Simulation summary

Crystal  Symmetry  Theory  Voigt–Reuss–Hill shear modulus [GPa]  Young's modulus E in the Hill approximation [GPa]  Poisson's ratio νH in the Hill approximation  vL (polycrystal) [km s⁻¹]  Transverse sound velocity vt of the polycrystalline aggregate [km s⁻¹]  θD^el [K]
FeCo5Ni12  Cmmm, no. 65  PET-OMat-S (machine-learned potential)  96.15  247.4  0.287  5.980  3.270  490.8